Calculated properties

[PBEsol] rock-salt RbF, (0 0 1) facet, slab thickness = 8.6 Å: specific surface energy = 0.2 J/m²
[PBE] Ti (space group P6/mmm), (0001) surface, 4.7 Å film: specific surface energy = 2.5 J/m² [measured: Ti (phase not stated): mean surface energy = 1.7 J/m² (high temperature, printed temperature unit doubtful)]
[PBE+D3(BJ)] alpha-quartz SiO2, (0001) facet, slab thickness = 5.5 Å: specific surface energy = 2.4 J/m² [measured: SiO2 (quartz, P3121): mean surface energy = 0.78 J/m² (powder)]
[PBEsol] IrRu2NiGe2 (space group P-4m2), (001) surface, 6.2 Å film (remark: doubtful: it includes the strain energy of another functional's geometry): specific surface energy = 1.7 J/m²
[PET-MAD-S 1.6 (machine-learned potential)] LiGe2N3 (space group Cmc21), (110) surface, 14.3 Å film: specific surface energy = 1.5 J/m²
[PET-MAD-S 1.6 (machine-learned potential)] Au3K2 (space group Immm, no. 71), (1 0 0) facet, slab thickness = 9.7 Å: specific surface energy = 0.4 J/m²
[r²SCAN] Ti2SiGe (space group C2/m), (010) surface, 3.6 Å film: specific surface energy = 1.7 J/m²
[r2SCAN+SOC] Mo2Ta (space group Fmmm, no. 69), (1 0 0) facet, slab thickness = 4.8 Å (remark: doubtful: it includes the strain energy of another functional's geometry): specific surface energy = 3.5 J/m²
[PW91] B1 MgO, (0 0 1) facet, slab thickness = 12.6 Å: specific surface energy = 0.9 J/m² [measured: surface energy = 1.2 J/m² ((001) face, extrapolated to 0 K, cleavage or contact angle)]
[PET-OMat-S (machine-learned potential)] α-MnTe (space group P6_3/mmc, no. 194), (10-10) facet, slab thickness = 3.7 Å (remark: not the ground state): specific surface energy = 0.4 J/m²
[PET-OMAD-S (machine-learned potential)] InSc2N3 (space group P-3m1), (10-10) surface, 8.4 Å film: specific surface energy = 2.9 J/m²
[SevenNet-0 (machine-learned potential)] Hf2ScC3 (space group P-3m1, no. 164), (10-10) facet, slab thickness = 8.5 Å: specific surface energy = 3.4 J/m²